First-principles data

- one Ti adatom on free-standing monolayer 1H-MoS₂ with one Mo replaced by Nb: HSE06+rVV10 on r2SCAN+rVV10 geometries (remark: the same calculation in r2SCAN+rVV10 missed its lab check) Eb at the lowest-energy site, relative to the free atom (positive = bound) 4.08 eV, energy at the penetration transition state, referenced to the free atom -0.89 eV, energy change from an adatom on the pristine sheet to the most stable site -1.86 eV, transition-state energy for passing through the sheet, relative to an adatom on the pristine sheet 1.33 eV
- Ga single atom on pristine 1T-phase SnS₂ monolayer, free-standing: r2SCAN+rVV10 (remark: this method missed its lab check) Eb at the lowest-energy site, relative to the free atom (positive = bound) 2.88 eV, energy at the penetration transition state, referenced to the free atom 0.75 eV, energy at the most stable site relative to bulk Ga 0.15 eV, ΔETS for passing through the sheet (ref. bulk Ga) 3.78 eV